Computed values

silicon-I, tantalum interstitial (Ta_i), charge +1, spin 1, about C3v symmetry, nucleus: Si with 4 Si at 2.33 to 2.36 Å, 4.82 Å from the atom with the most spin, mean of 3 alike by r²SCAN on HSE06 geometries (remark: the ground state is unsure; sensitive to the k-mesh; the isotropic part lacks core polarization) -> ²⁹Si isotropic hyperfine coupling constant -15.7 MHz, silicon-29 dipolar hyperfine coupling constant (A∥ − A_iso)/2 -1.69 MHz
β-silicon nitride (P6_3/m), silicon–nitrogen divacancy (VSi–VN), charge 0, spin 1/2, on the N site with 3 Si at a mean 1.73 Å, about Cs symmetry, nucleus: Si with 4 N at 1.70 to 1.77 Å, 3.41 Å from the atom with the most spin, mean of 2 alike by DD-PBE0 on HSE06 geometries (remark: the isotropic part lacks core polarization) -> ²⁹Si isotropic hyperfine coupling constant 2.35 MHz, silicon-29 dipolar hyperfine coupling constant (A∥ − A_iso)/2 -0.38 MHz